zavaritskite (BiOF) (P4/nmm) by PBE → net moment 0.00 μB/atom
K2NaAu3Bi2 (R3m) by HSE06 → calculated band gap 0.64 eV
NaTaN2 (R-3m) by r2SCANh → calculated least direct gap 2.85 eV, density 8.14 g/cm³, energy above competing phases -168 meV/atom
Mn4Zn3Ga (P4/mmm) by r²SCAN → energy of formation -0.14 eV/atom
K2MnCl6 (Fm-3m) by r2SCAN+U → density 2.51 g/cm³, energy above competing phases -32 meV/atom; vs experiment: density = 2.56 g/cm³ (K2PtCl6 type, powder, X-ray density)
Ni5Co3O10 (Cm) by r2SCAN+U → volume 9.8 Å³/atom
rock salt GdTe by r²SCAN → net moment 0.00 μB/atom
orthorhombic NaClO4 (Cmcm) by DD-r2SCANH → excess of the least direct gap over the band gap by DD-r2SCANH 0.36 eV
CsCl-type RbBr (Pm-3m) by r2SCAN+rVV10 → calculated least direct gap 5.05 eV; vs experiment: RbBr (NaCl structure, Fm-3m): band gap = 7.51 eV
gamma-CrO(OH) (Cmc2_1) by r2SCAN+U+rVV10 → net moment 0.00 μB/atom
CsBiO2 (P21/c) by r2SCAN+rVV10 → volume 22.7 Å³/atom
CsNaMn2As2 (P4/nmm) by r2SCAN+rVV10 → density 4.76 g/cm³, energy above competing phases 8 meV/atom, cohesive energy 3.16 eV/atom
MnAlB (Cmcm) by r²SCAN → density 4.89 g/cm³, energy above competing phases 32 meV/atom, cohesive energy 4.64 eV/atom, states at Fermi level 0.26 per eV per atom
K2Mn3S4 (C222) by r²SCAN → largest atomic moment 4.06 μB, magnetisation 0.28 T
CrBS3 (R-3) by PBE → density 2.67 g/cm³, energy above competing phases 36 meV/atom, cohesive energy 4.45 eV/atom
CsMn2AsPo (I4mm) by r²SCAN → net moment 0.00 μB/atom
Na2Mn4Cl11 (C2/m) by r2SCAN+U → volume 23.9 Å³/atom
LiSn2Te3 (P3112) by r²SCAN → density 5.89 g/cm³, energy above competing phases 14 meV/atom, cohesive energy 2.95 eV/atom, states at Fermi level 0.54 per eV per atom
PtAu2In4Al2 (P-3m1) by r²SCAN → density 9.53 g/cm³, energy above competing phases 68 meV/atom, cohesive energy 3.72 eV/atom, states at Fermi level 0.31 per eV per atom
Co2O(PO4) (I4_1/amd) by PBE → bulk modulus 147 GPa
LuMgNiAl3 (Cmcm) by PBE → volume 17.8 Å³/atom
RbCrCl2 (P4/mmm) by r2SCAN+U → net moment 0.00 μB/atom
AcMg3N3 (P6_3/mmc) by HSE06 → calculated least direct gap 2.31 eV
CaTiF5 (C2/c) by PBE → energy of formation -3.58 eV/atom